1. the reaction Co(CO)4* → Co(CO)3* + CO* on Si-terminated CoSi2(111) precovered with 8.1 H per nm², 1.12 nm² cell: rev-vdW-DF2 (remark: the layer has a lower arrangement that the search missed) stretched Co-C bond length in the TS geometry (bond breaking) 2.43 angstrom, absolute value of the transition-state imaginary frequency, frozen slab 63 cm-1, total net Bader charge of the adsorbed species in the TS geometry -0.60 e, ZPE correction to Ea,fwd -0.03 eV